Simulation summary

free-standing cubic (P4̄3m) HfO₂(111) slab with 4 cation layers, unpassivated, symmetry enforced | r²SCAN+rVV10 (remark: not checked against measurements; keeps its phase only while its symmetry is held; the k-mesh can miss a band edge) | ionization energy (IE) on the side with the higher vacuum energy 7.08 eV | ionization potential (IP) at the face with the lower vacuum level 7.03 eV | electron affinity E_ea of the termination with the higher vacuum energy 2.58 eV | electron affinity (E_vac − E_C), lower-E_vac surface 2.54 eV | calculated band gap (counting any surface states) 4.49 eV
unsupported 2-cation-layer ZrO₂ (1̄11) slab cleaved from the monoclinic P21/c phase, lateral cell dimensions optimized, as-cut areas used, no adsorbates | HSE06 on r²SCAN+rVV10 geometries (remark: this method missed its lab check; the k-mesh can miss a band edge) | IE from the bulk valence band edge (two-face mean) 7.83 eV
a free-standing (111) film of 2 cation layers cut from monoclinic (P21/c) Hf0.5Zr0.5O2, Hf and Zr in alternate planes, with 4 × (O replaced by 2 F) on each face per 49 Å² cell | r²SCAN+rVV10 (remark: not checked against measurements; it may have no barrier to the lower form; only metastable; the k-mesh can miss a band edge) | ionization energy (IE) on the side with the higher vacuum energy 10.27 eV | ionization potential (IP) at the face with the lower vacuum level 10.23 eV | electron affinity E_ea of the termination with the higher vacuum energy 5.23 eV | electron affinity (E_vac − E_C), lower-E_vac surface 5.20 eV | calculated band gap (counting any surface states) 5.03 eV